Computed values

Calculations on P in place of one Si atom 2.7 Å below the Si-terminated hexagonal MoSi2(10-11) surface with RPBE on rescaled rev-vdW-DF2 geometries (remark: the same calculation in rev-vdW-DF2 missed its lab check on pure metals) yield a formation energy of substitutional P at the Si site relative to PH<sub>3</sub>(g) − 3/2 H<sub>2</sub>(g) and Si(s) of 0.36 eV and an E<sub>seg</sub> (vs. equivalent site 4.5 Å deep, negative when this site is preferred) of -0.09 eV. Calculations on C in place of one Si atom 1.6 Å below the Ni/Si-terminated NiSi(010) surface (axes b < a < c) with rev-vdW-DF2 (remark: this method missed its lab check on pure metals; metastable, as a structure with a displaced host atom lies lower) yield a substitutional incorporation energy (C supplied by gaseous CH<sub>4</sub> minus 2 H<sub>2</sub>, displaced Si going to crystalline Si) of 3.68 eV and an E<sub>seg</sub> (vs. equivalent site 5.0 Å deep, negative when this site is preferred) of -0.42 eV. Calculations on Cl in place of one Si atom in the top plane of the Si-terminated C49-TiSi2(021) surface (axes a < c < b, Cl relaxes off the site) with rev-vdW-DF2 (remark: this method missed its lab check on pure metals; the real surface would probably be partly covered by its own adatoms) yield a ΔE for host + HCl(g) → host with Cl replacing one Si + ½ H<sub>2</sub>(g) + Si(s) of -1.49 eV and an E<sub>seg</sub> (vs. equivalent site 5.4 Å deep, negative when this site is preferred) of -4.04 eV.